First-principles data

At the HSEsol level, the (11-20) surface of KLi2AcBi2 (space group P-3m1) (9.8 Å film) shows an E$_{vac}$ − E$_{CBM}$ of 2.64 eV. At the HSE06 level, a nanosheet of Bi$_{3}$SbGa$_{2}$Te$_{9}$ (space group Cm) (2-layer) (remark: doubtful) shows an E$_{vac}$ − E$_{CBM}$ of 4.55 eV. According to HSE06, BaCoO$_{2}$(10-10) (space group P3$_{1}$21) (6.6 Å slab) has an E$_{vac}$ − E$_{CBM}$ of 1.51 eV. According to LDA, the (010) surface of In2PSb (space group Cm) (4.4 Å film) has an E$_{vac}$ − E$_{CBM}$ of 3.65 eV.